First-principles data

hybrid DFT (HSE06) run on zinc-blende Si0.5Ge0.5 in F-43m, No. 216, Br_i migration, an ordered alloy, path: the lowest for long-range travel, charge +1 (remark: an unconfirmed saddle; not checked against measurements) finished: migration barrier = 1.77 eV
DFT (PBEsol) run on perfect crystal of fcc Cu, pulled normal to (111) at 0 K with the lateral lattice held and no shear, in its smallest cell, which allows no slip, tension positive finished: normal stress (at 0% strain) = 0.1 GPa, normal stress (at 3% strain) = 7.4 GPa, normal stress (at 6% strain) = 13.2 GPa, normal stress (at 9% strain) = 17.8 GPa, normal stress (at 12% strain) = 21.2 GPa, normal stress (at 15% strain) = 23.6 GPa
optB88-vdW//rev-vdW-DF2 run on the reaction CoCp(CO)* → Co(Cp)* + CO* on Al/Co-terminated CoAl(110) (remark: this method puts whole depositions too far uphill) finished: reaction energy (each species adsorbed separately) = -0.36 eV
PW6B95-D3(BJ)//ωB97X-D3(BJ) run on the gas-phase protolysis Ru(dmpd)2 + HCl → Ru(dmpd)Cl + Hdmpd, Hdmpd: 2,4-dimethyl-1,3-pentadiene, dmpd: 2,4-dimethylpentadienyl (remark: the same calculation in ωB97M-V missed its lab check on activation energies) finished: transition-state enthalpy at 298 K (relative to the separated reactants, singlet path, step 2 of 2) = 34.9 kJ/mol
B2GP-PLYP-D3(BJ)//ωB97X-D3(BJ) run on reaction C2F3Cl(g) + e⁻ → CF2CCl⁺(g) + F(g) + 2e⁻, parent molecule: chlorotrifluoroethylene (remark: this method's mean absolute error is over its lab check's limit; a ground state's spin is unsure) finished: thermochemical threshold energy at 0 K = 14.38 eV
r²SCAN ΔSCF on r²SCAN+rVV10 geometries run on α-Al2O3 (0001) (hydroxylated, bridging OH: 15.3 nm⁻²), Cl atom (bonded to Mo; one of 3 alike) of intact adsorbed MoOCl4, coverage 0.73 per nm² (remark: not checked against measurements; a bond of the surface opens) finished: initial-state part of the Cl 2p3/2 shift (relative to Cl bonded to Mo in gaseous MoOCl4) = -1.74 eV
r²SCAN+rVV10//rev-vdW-DF2 run on an adlayer of atomic O on Si-terminated Mo3Si(110), 1.35 nm² cell (remark: not checked against measurements; lies above a mixture of thinner and denser layers in rev-vdW-DF2) finished: mean formation energy per adsorbate (3.0 per nm², against O2(g)) = -3.27 eV, mean formation energy per adsorbate (5.9 per nm², against O2(g)) = -3.31 eV, mean formation energy per adsorbate (8.9 per nm², against O2(g)) = -3.32 eV
rev-vdW-DF2 run on elementary step *Ir(CH3C(O)CC(CH3)O)(acac) → *Ir(acac) + *CH3C(O)CC(CH3)O over Ir(211), acac: acetylacetonate (remark: this method puts whole depositions too far uphill) finished: reaction energy (each species adsorbed separately) = -0.26 eV
r²SCAN+rVV10//rev-vdW-DF2 run on *CHNCHC → *CCHNC + *H on the Co/Si-terminated CoSi(100) facet (remark: the same calculation in rev-vdW-DF2 missed its lab check; the slab's lower magnetic state isn't used) finished: activation barrier from the adsorbed reactant = 1.12 eV
PBE0-D3(BJ) run on gaseous AsMe2(OEt) finished: As-C distance (centre to ligand) = 1.957 Å, As-O distance (centre to ligand) = 1.807 Å, intrinsic atomic orbital charge on the central As = 0.79 e, Bader charge on the central As = 1.19 e
LC-ωPBE-D3(BJ)/SMD//B3LYP-D4 run on the aqueous cleavage of the Si-F bond of Si(OH)3-F by OH⁻, 3 further explicit waters, etchant at 1 mol/L, associative path (remark: this method missed its lab check; the change with temperature is unreliable) finished: log10 of the Eyring rate per bond in s⁻¹ (80 °C, 1 mol/L of etchant) = 5.6
transition-state theory with Eckart tunneling on ωB97M-V//ωB97X-D3(BJ) run on the gas-phase abstraction Cu(acac)2 + CH3 → Cu(CH3C(O)CHC(CH2)O)(acac) + CH4, acac: acetylacetonate (remark: not checked against measurements) finished: log10 of the reaction probability per collision (100 °C, high-pressure limit) = -8.4, log10 of the reaction probability per collision (200 °C, high-pressure limit) = -7.5, log10 of the reaction probability per collision (300 °C, high-pressure limit) = -6.8, log10 of the reaction probability per collision (400 °C, high-pressure limit) = -6.3
RPBE//rev-vdW-DF2 run on surface reaction Al(C2H5)3Br* + TiBr3* → Al(C2H5)2Br* + Ti(C2H5)Br3* on the Al-terminated γ-TiAl(110) surface (remark: may include the slab's own magnetism) finished: activation barrier from the separately adsorbed reactants = 0.67 eV
dielectric-dependent range-separated hybrid r²SCAN run on single Nb-for-W substitution in a freestanding 2H-WSe2 monolayer strained in plane to εxx = εyy = +4% (remark: such values missed their lab check) finished: transition level above valence band (0/-1) = 0.83 eV, transition level below conduction band (0/-1) = 1.13 eV, transition level relative to the vacuum level (0/-1) = -5.02 eV
HSE06-D3(BJ)//r²SCAN+rVV10 run on a-Ta2O5 slab with 4.7 surface OH per nm², reaction O-H* + MoCl5 → O-MoCl4* + HCl at a full inhibitor layer of bis(dimethylamino)dimethylsilane (bound by SiMe2(NMe2)2 + H* → SiC4H12N* + C2H7N; 3.1 per nm²), less one molecule per cell,, 1.27 nm² cell (remark: not checked against measurements; an unconfirmed saddle; one patch of a glass that a learned potential made; other bonds change too; the slab has a lower form) finished: transition-state energy (relative to the separated reactants) = -0.69 eV, shift of the transition-state energy by the inhibitor (inhibited less uninhibited surface, each at its best site) = 1.76 eV
B2GP-PLYP-D3(BJ)//ωB97X-D3(BJ) run on ZrF4(OH2) → ZrF4 + H2O (gas phase) (remark: not checked against measurements) finished: bond dissociation energy at 0 K = 0.72 eV
ωB97M-V//ωB97X-D3(BJ) run on gas-phase dissociative ionization e⁻ + In(CH2SiMe3)Cl2 → In(CH2SiMe3)Cl⁺ + Cl + 2 e⁻ (remark: not checked against measurements) finished: thermochemical threshold energy at 0 K = 10.56 eV
HSE06 on r²SCAN geometries run on amorphous In-Ga-Zn-O (In:Ga:Zn = 2:3:1), Zn atom (neighbours O at 1.95, 2.00, 2.01 and 2.03 Å; nearest metal Zn at 2.71 Å; 4.12 Å from the defect) at an O vacancy (charge +1; the missing O was bonded to 1 In and 2 Ga; nearest metals Ga at 1.8 Å, In at 2.1 Å, Ga at 2.6 Å, Ga at 3.4 Å and Ga at 3.7 Å) (remark: a learned potential made the glass; this form is never the stable one in HSE06) finished: net s spin on the atom (in its PAW sphere) = 0.002 electrons, net p spin on the atom (in its PAW sphere) = 0.001 electrons, net d spin on the atom (in its PAW sphere) = 0.000 electrons
LAK on r²SCAN geometries run on amorphous In-Ga-Zn-O (In:Ga:Zn = 1:1:2), O atom (bonded to 2 Ga and 1 Zn; 2.76 Å from the defect) at interstitial H (charge -1; as H on metal; nearest metals Zn at 1.7 Å, Zn at 1.7 Å, Ga at 2.5 Å, Zn at 3.0 Å and Ga at 3.2 Å) (remark: such values missed their lab check; a learned potential made the glass; usually not the lowest form at this charge) finished: quadrupole coupling C_Q of ¹⁷O = 4.71 MHz
hybrid DFT (HSE06) run on C-type dysprosium sesquioxide, point defect Hf_Dy, on the 8a site with 6 O neighbours at a mean 2.28 Å (remark: this charge state isn't settled) finished: distance from the Hf atom to its nearest neighbour, O (charge +1) = 2.11 Å, displacement of the Hf atom from the lattice site (charge +1) = 0.00 Å, distance from the Hf atom to its nearest neighbour, O (charge -1) = 2.11 Å, displacement of the Hf atom from the lattice site (charge -1) = 0.29 Å
HSE06 on r²SCAN geometries run on amorphous In-Zn oxide (In:Zn = 2:1), O atom (bonded to 3 In at 2.06 to 2.11 Å), defect-free, quenched sample 1 (remark: such values missed their lab check; a learned potential made the glass; the sign means little, as η is near 1) finished: quadrupole coupling C_Q of ¹⁷O = -4.48 MHz
ωB97M-V with measured sublimation enthalpies run on reaction Mo(PhMe)2(g) + 14 H2O2(g) → Mo(s) + 14 CO2(g) + 22 H2(g) (remark: this method missed its lab check) finished: reaction enthalpy at 298 K = -39.24 eV
r²SCAN+rVV10 run on α-cristobalite SiO2(101) with 4.9 single silanols per nm², band of the twist of CH2 bonded to C and Si (mixed with the rock of CH3 bonded to C; the higher in wavenumber of 2 such; one mode per cell) at the reacting site after the step O-H* + Si(nPr)(OMe)3 → O-Si(nPr)(OMe)2* + MeOH, 1.6 nm² cell (remark: not checked against measurements; the product may have lower forms) finished: infrared intensity (per cell, field normal to the surface) = 0.0 km/mol
r²SCAN+rVV10 run on O-precovered Ru(0001) (0.25 ML, hcp sites, 2×2), surface Ru atom (bonded to H and 9 Ru; 1.2 Å below the adsorbate-free surface's top heavy atom) beside reacted HBr (split into Br (on Ru) and H (on Ru)), coverage 0.99 per nm² (remark: other products may be lower) finished: bond length Ru-H = 1.86 Å, shortest bond length Ru-Ru = 2.56 Å, longest bond length Ru-Ru = 2.74 Å